Computed values

Rb₂SnSeS₂ (space group C2/m, monoclinic) by r2SCAN+rVV10 => formation energy -1.10 eV atom⁻¹
Sr₃Si₅ (space group P6̄2m, hexagonal) by r²SCAN => formation energy -0.44 eV atom⁻¹
BaPbSe₂ (space group Pmm2, orthorhombic) by r2SCAN+rVV10 => formation energy -1.51 eV atom⁻¹
Sn₂TeSe₂ (space group Immm, orthorhombic) by r2SCAN+rVV10 => formation energy -0.30 eV atom⁻¹
Mn₁₂O₇F₁₇ (space group P1, triclinic) by r2SCAN+U => formation energy -2.58 eV atom⁻¹
ZrCo₄Al (space group F4̄3m, cubic) by r²SCAN => formation energy -0.26 eV atom⁻¹
CaPb(CO3)2 (space group R-3) by r²SCAN => formation energy -1.95 eV atom⁻¹
Sc₂GaGe (space group Amm2, orthorhombic) by r²SCAN => formation energy -0.83 eV atom⁻¹